| crystal | system | theory | remark | energy relative to the wurtzite phase [meV per formula unit] |
|---|---|---|---|---|
| layered hexagonal (held flat) Al<sub>0.75</sub>Sc<sub>0.25</sub>N with As on 4.17% of the anion sites | cell and ions relaxed to zero stress, single Al<sub>36</sub>Sc<sub>12</sub>N<sub>46</sub>As<sub>2</sub> SQS cell | r²SCAN+rVV10 | not checked against measurements | 206.2 |
| h-BN-like AlN with 4.17% Nd substitution on the cation sublattice, layers constrained to be planar | cell and ions relaxed to zero stress, single Al<sub>46</sub>Nd<sub>2</sub>N<sub>48</sub> SQS cell | HSE06 on r²SCAN+rVV10 geometries | not checked against measurements | 247.6 |
| layered hexagonal (held flat) AlN with Mg on 25% of the cation sites and Hf on 25% of the cation sites, with the dopants filling whole columns along c | relaxed lattice, Al<sub>24</sub>Mg<sub>12</sub>Hf<sub>12</sub>N<sub>48</sub> simulation cell | GGA-PBEsol | not checked against measurements | 30.1 |
| Ca-Nb co-doped h-BN-like GaN (33.3% Ca, 16.7% Nb of cation sites), constrained to be planar | cell and ions relaxed to zero stress, single Ga<sub>24</sub>Ca<sub>16</sub>Nb<sub>8</sub>N<sub>48</sub> SQS cell | r²SCAN+rVV10 | not checked against measurements | 117.1 |
| planar-constrained hexagonal h-ZnO doped with Ce on 2.08% of cation sites and charge-balanced by 2.08% cation vacancies | cell and ions relaxed to zero stress, single Zn<sub>46</sub>CeO<sub>48</sub> SQS cell | GGA-PBEsol | not checked against measurements | 118.6 |
| rock salt AlN with Y on 8.33% of the cation sites | stress-free, one quasi-random Al44Y4N48 cell | GGA-PBEsol | the same calculation in r2SCAN+rVV10 missed its lab check | 213.2 |
| layered hexagonal (held flat) AlN with Mg on 25% of the cation sites and Zr on 25% of the cation sites, with the dopants filling whole columns along c | stress-free, Al24Mg12Zr12N48 cell | r²SCAN | not checked against measurements | 73.9 |